DFT results

HSE predicts that the Sn–vacancy complex (Sn$_{\mathrm{Hf}}$–V$_{\mathrm{O}}$) in monoclinic HfO$_2$ [P2$_1$/c] (charge +1, spin 1/2, on the O site with 3 Hf at a mean 2.08 Å, about C1 symmetry, nucleus: Hf with 6 O at 2.01 to 2.21 Å, 3.38 Å from the atom with the most spin) (remark: this charge is never the stable one; the isotropic part lacks core polarization) has a principal ¹⁷⁷Hf hyperfine value (smallest in size) of 10.5 MHz, a principal ¹⁷⁷Hf hyperfine value (middle in size) of 11.1 MHz and a principal ¹⁷⁷Hf hyperfine value (largest in size) of 15.0 MHz.

HSE gives the H–O complex (H$_{\mathrm{i}}$–O$_{\mathrm{i}}$) in monoclinic ordered Hf$_{0.5}$Zr$_{0.5}$O$_2$ [Pc] (polar orthorhombic phase, Hf and Zr in alternate (001) planes, charge 0, spin 1/2, about C1 symmetry, nucleus: Hf with 7 O at 2.02 to 2.25 Å, 2.08 Å from the atom with the most spin) (remark: this charge is never the stable one; the isotropic part lacks core polarization) a principal ¹⁷⁷Hf hyperfine value (smallest in size) of -22.1 MHz, a principal ¹⁷⁷Hf hyperfine value (middle in size) of -23.2 MHz and a principal ¹⁷⁷Hf hyperfine value (largest in size) of -24.3 MHz.

HSE gives a hafnium–oxygen divacancy (V$_{\mathrm{Hf}}$–V$_{\mathrm{O}}$) in zircon-type HfSiO$_4$ (charge -3, spin 1/2, about Cs symmetry, nucleus: Hf with 7 O at 1.97 to 2.28 Å, 3.11 Å from the atom with the most spin) (remark: the isotropic part lacks core polarization) a principal ¹⁷⁷Hf hyperfine value (smallest in size) of 1.21 MHz, a principal ¹⁷⁷Hf hyperfine value (middle in size) of 1.41 MHz and a principal ¹⁷⁷Hf hyperfine value (largest in size) of 8.54 MHz.